Calculated properties

Al₃B₂GaP₆ [P3m1, No. 156] by DFT (PBEsol) => polycrystalline shear wave velocity 4.473 km/s, Debye temperature from elastic constants 571.9 K
CdLa₄NiO₄ [Cmmm, No. 65] by DFT (PBEsol) => polycrystalline shear wave velocity 1.608 km/s, Debye temperature from elastic constants 195.8 K
RbKCaSnO4 [P2/m] by DFT (PBEsol) => polycrystalline shear wave velocity 3.233 km/s, Debye temperature from elastic constants 431.8 K
Cu₂MgS₃SeSi [Cm, No. 8] by HISS+SOC => polycrystalline shear wave velocity 2.875 km/s, Debye temperature from elastic constants 355.8 K
Al₂AsO₈Ta [Cmmm, No. 65] by HISS => polycrystalline shear wave velocity 4.927 km/s, Debye temperature from elastic constants 770.5 K
AcAg₂BSSe₃ [P1, No. 1] by SevenNet-0 (machine-learned potential) => polycrystalline shear wave velocity 1.611 km/s, Debye temperature from elastic constants 190.3 K
Br₃Cl₃GeNaSc [P1, No. 1] by DFT (PBEsol) => polycrystalline shear wave velocity 1.561 km/s, Debye temperature from elastic constants 172.6 K
In3GaP2Sb2 [Cm] by DFT (PBEsol) => polycrystalline shear wave velocity 2.260 km/s, Debye temperature from elastic constants 246.2 K